Calculated properties

1. amorphous SiO2 with 4.1 OH per nm², band of the Si-O stretch of OH bonded to Si (mixed with the motion of the slab's own bonds; one mode per cell) at the reacting site after the step O-H* + (O)2HfCl2* → (O)3HfCl* + HCl (earlier: HfCl4 binds at O-H and loses Cl as HCl, then the grafted group loses Cl as HCl to another O-H), 1.5 nm² cell: r2SCAN+rVV10 (remark: one small patch, and a learned potential made the glass; the product may have lower forms) average interatomic distance in the bonds that stretch 1.624 Å, Cartesian interatomic force constant along the bond 27.7 eV/Å², share of the assigned vibration in the band 62 %
2. Co on the Si site at the Σ11 (113)[11̄0] symmetric tilt grain boundary of fluorite-structured CoSi₂, 1.07 solute atoms/nm²: r2SCAN + Landauer transport (remark: this method missed its lab check on pure metals' clean boundaries; what a magnetic solute adds depends strongly on the functional; the functionals differ on the solute's moment; may not be converged) spin-up channel area-specific resistance 3.32 fΩ m², specific resistance for spin-down electrons 3.45 fΩ m²
3. gas-phase dissociative ionization e⁻ + GeH2Et2 → GeH2Et⁺ + C2H5 + 2 e⁻: r2SCAN-D4//ωB97X-D3(BJ) (remark: not checked against measurements) minimum energy thermochemically required for the reaction at 0 K 10.21 eV
4. amorphous InGaZnO4 of low density (4.75 g/cm³), O atom (bonded to 1 In, 1 Ga and 1 Zn at 1.84 to 2.14 Å), defect-free, quenched sample 1: r2SCAN with semicore states (remark: such values missed their lab check; a learned potential made the glass) ¹⁷O quadrupole coupling constant (C_Q) 4.12 MHz
5. gaseous SiHFI2, name: fluorodiiodosilane: B2GP-PLYP-D3(BJ)//ωB97X-D3(BJ) vertical ionization energy 9.68 eV, adiabatic ionization energy 9.45 eV
6. gas-phase reaction Sn(NEt2)4 + HF → SnF(NEt2)3 + HNEt2: transition-state theory on PBE0-D3(BJ) (remark: not checked against measurements; the reactants first form a complex; the barrier from the reactants' complex may be much higher) common logarithm of the pseudo-unimolecular rate constant in s⁻¹ at 300 °C with the co-reactant at 100 Pa 6.7, common logarithm of the pseudo-unimolecular rate constant in s⁻¹ at 400 °C with the co-reactant at 100 Pa 6.0
7. bare Si(100) slab with p(2×2) dimer buckling, surface Si atom (bonded to 3 Si, and to I of the adsorbate; 0.5 Å below the adsorbate-free surface's top heavy atom; one of 3 alike) beside reacted TiI4 (split into I3Ti (on Si) and I (on Si)), adsorption density 0.85 nm⁻²: PBEsol ΔSCF on r2SCAN+rVV10 geometries (remark: its lab check passed, but had no case like this; other products may be lower) Si 2p3/2 core-electron binding energy (CEBE) from the adsorbate-free substrate's vacuum level on a scale anchored to one measured line 105.03 eV, ΔBE(Si 2p3/2) vs. the substrate peak 0.69 eV
8. P-doped amorphous SiO2 (PSG) with eight Si atoms for every P atom (simulation cell Si₃₂P₄O₇₄), reaction P-O + NH3 → P-NH2 + H-O of one molecule with one P-O bond, avg. over 3 typical bond sites: r2SCAN+rVV10 (remark: this method missed its lab check on reaction energies; the glass is a bond-switching model) overall reaction energy from the free gas molecule and guest-free glass to the product (negative if downhill) 0.23 eV
9. WSe₂/MoSe₂/WSe₂ trilayer with AbA BcB AbA stacking (bottom to top), stacking sequence read from the bottom up, capital letters denote anions, lattice-matched by strain: rev-vdW-DF2 with spin-orbit coupling (remark: not checked against measurements) contribution of layer 2 from the bottom to the conduction band minimum 52 %, contribution of layer 3 from the bottom to the conduction band minimum 24 %
10. the reaction Mo(OH)* → Mo* + OH* on Mo(110): RPBE//rev-vdW-DF2 (remark: this method puts whole depositions too far uphill) reaction energy with each species adsorbed separately -0.25 eV
11. amorphous Al₂O₃ with 7.2 OH/nm², reaction OH* + triazole → C2H2N3* + H2O (triazole = 1,2,4-triazole), at a gas pressure of 10 Pa, in a 1.11 nm² simulation cell: transition-state theory on ωB97M-V//r2SCAN+rVV10 (remark: r2SCAN+rVV10 missed its lab check on sticking probabilities; a lower path may exist; includes a surface proton's move; one patch of a glass that a learned potential made; other bonds change too; the slab has a lower form) kB T² d ln k/dT for the reaction from the adsorbed state at 250 °C 1.03 eV, log10 of the first-order rate constant for reaction of the adsorbed species, in s⁻¹, at 250 °C 2.2
12. single Na impurity atom in a bond-switched amorphous SiO₂ network at ordinary density, EF = Eg/2 above the VBM: r2SCAN+rVV10 on r2SCAN geometries (remark: not checked against measurements; the glass is a bond-switching model) minimum-energy charge state q 1 e
13. the reaction Ru(EtCp)* + O* → Ru(cyclo[C(CHCH3)CHCHCHCH])* + OH* on Ru(0001): RPBE//rev-vdW-DF2 (remark: the barrier may be too low, as DFT didn't follow the whole path; the top lies below the separated reactants or products) transition-state energy relative to the separately adsorbed reactants 1.49 eV
14. amorphous In-Zn oxide (In:Zn = 1:1), Zn atom (bonded to 4 O; 3.72 Å from the defect) at interstitial H (charge -1; as a hydroxyl; nearest metals In at 2.6 Å, In at 2.7 Å, In at 2.7 Å, Zn at 2.9 Å and Zn at 3.1 Å): LAK on r2SCAN geometries (remark: such values missed their lab check; a learned potential made the glass; metals trap two of the electrons, and in HSE06 such forms are almost never as stable as charge +1; includes a lasting rearrangement of the glass) ⁶⁷Zn quadrupole coupling constant (C_Q) 24.2 MHz
15. Al(100) slab, initially bare, with H surface coverage of 0.8 atoms per square nanometre, reaction H(g) → H(surface), in-plane supercell area: 1.27 nm2: rev-vdW-DF2//r2SCAN+rVV10 (remark: r2SCAN+rVV10 missed its lab check) average ΔE of reaction over the coverage range from zero to the present coverage -2.35 eV
16. gas-phase negative ion formation via e⁻ + BHF → BH + F⁻: B2GP-PLYP-D3(BJ)//ωB97X-D3(BJ) (remark: not checked against measurements) minimum energy thermochemically required for the reaction at 0 K 3.08 eV
17. acetylacetone (enol) adsorbed on fluorinated monoclinic HfO2(001), with 7.6 bridging F per nm², non-dissociative adsorption, θ = 0.95 nm⁻²: r2SCAN+rVV10 (remark: not checked against measurements; one of several forms of this termination; the surface is metastable, as it has a lower form) adsorption energy E_ads (negative = exothermic) -1.58 eV
18. zinc oxide, Mn(Zn), under the most favourable growth conditions for the dopant, Δμ_Mn = -0.78 eV and Δμ_Zn = -0.1 eV relative to the elemental phases: r2SCAN with HSE06 band edges (remark: not checked against measurements) formation energy in the +2 charge state with the Fermi level at the valence band maximum -1.98 eV, formation energy in the +1 charge state with the Fermi level at the valence band maximum -1.32 eV, formation energy in the 0 charge state with the Fermi level at the valence band maximum 0.09 eV, formation energy with the Fermi level at midgap -0.05 eV
19. CHCH(C)O(ads) → CHCHO(ads) + C(ads) on Rh(211): harmonic transition-state theory on rev-vdW-DF2 (remark: this method missed its lab check on barriers) log10 of the forward rate coefficient in s⁻¹ at 200 °C 8.9, log10 of the forward rate coefficient in s⁻¹ at 300 °C 9.7, log10 of the forward rate coefficient in s⁻¹ at 400 °C 10.2, log10 of the reverse rate constant in s⁻¹ at 300 °C, per site at unit coverages 0.8
20. CpH adsorbed on Si-terminated Mo3Si(110): rev-vdW-DF2 shortest C-Si distance (adsorbate C, surface Si) 1.95 Å, shortest C-Mo distance (adsorbate C, surface Mo) 2.19 Å, maximum C-C bond length within the adsorbate 1.54 Å
21. Sn at the Σ5 (210)[001] symmetric tilt grain boundary of Ir (fcc), 1.21 solute atoms/nm²: r2SCAN (remark: this method missed its lab check) solute segregation energy from its most stable site in bulk Ir to the most favourable segregation site (negative for exothermic segregation) -1.01 eV
22. gas-phase dissociative electron attachment e⁻ + Zr(iPr)Cl3 → Zr(iPr)Cl2 + Cl⁻: ωB97M-V//ωB97X-D3(BJ) (remark: not checked against measurements) minimum energy thermochemically required for the reaction at 0 K 1.45 eV
23. SiH₃ on clean NiAl(110), non-dissociative adsorption, θ = 1.08 nm⁻²: RPBE (remark: the same calculation in r2SCAN+rVV10 missed its lab check) adsorption energy E_ads (negative = exothermic) -2.07 eV
24. surface decomposition of CH₃O* to HCHO* + H* on the Si termination of TiSi₂(111) in the C54 phase: harmonic transition-state theory on r2SCAN+rVV10//rev-vdW-DF2 (remark: the same calculation in rev-vdW-DF2 missed its lab check on barriers) log10 of the forward rate coefficient in s⁻¹ at 200 °C -1.1, log10 of the forward rate coefficient in s⁻¹ at 300 °C 1.2, log10 of the forward rate coefficient in s⁻¹ at 400 °C 2.9, log10 of the reverse rate constant in s⁻¹ at 300 °C, per site at unit coverages 4.6